Crystal & Space group & lab value & Method & Bulk modulus [GPa] \\
\hline
AuGaO2 & R-3m & - & r2SCAN & 179 \\
Ba2Sb2O7 & Imma & - & r2SCAN+rVV10 & 144 \\
RbCaI3 & Pnma & - & r2SCAN & 14 \\
KBiO2 & C2/c & - & r2SCAN & 33 \\
half-Heusler NbCoSb & - & - & r2SCAN & 168 \\
Sr3Y4O9 & R3 & - & r2SCAN+rVV10 & 121 \\
BiSeI & Pnma & - & r2SCAN+rVV10 & 21 \\
Sr2Cu2O5 & Pna21 & - & r2SCAN+U+rVV10 & 49 \\
NbVP & Pnma & - & r2SCAN & 227 \\
V2GaC & P63/mmc & - & PBEsol & 192 \\
BaCu4S4 & I4/m & - & r2SCAN & 77 \\
Mg14AlBi & P-6m2 & - & r2SCAN & 42 \\
ordered Cd0.8Zn0.2Te & R3m & - & r2SCAN+rVV10 & 44 \\
SbP3O9 & Cc & - & r2SCAN & 44 \\
Ni6Pt5 & P1 & - & r2SCAN & 216 \\
FeTiO3 & Cc & FeTiO3 (ilmenite, R-3): bulk modulus 177 GPa (K' fixed at 4, high-pressure X-ray diffraction) & r2SCAN+U & 180 \\